Crystal	Space group	Case	Functional	Result
Al3BNP3	Cm, #8	(010) face, t_film = 3.5 Å	DFT (r2SCAN)	conduction band minimum below the vacuum level 3.42 eV
MgSc2Co	P4/mmm, #123	(110) face, t_film = 6.6 Å	WC	workfunction 3.01 eV